Calculated properties

Crystal & System & Theory & Remark & −log₁₀ K_a (T = 25 °C) \\
\hline
loss of H⁺ and H2O from [Ni(C2HO4)(H2O)5]⁺ to give [Ni(C2O4)(H2O)4] in water & ligand, in any protonation state: oxalate & r2SCAN-D4/SMD//B3LYP-D4 with 12 explicit outer waters & the same calculation in ωB97M-V/SMD missed its lab check; the method's mean absolute error on like measurements is 2.6 log units & -3.6 \\